First-principles data

Crystal  Symmetry  Method  Remark  Magnetic moment [μB per atom]
CaCuP<sub>2</sub>O<sub>7</sub>  #14  HSE06 hybrid DFT  in its own antiferromagnetic order  0.00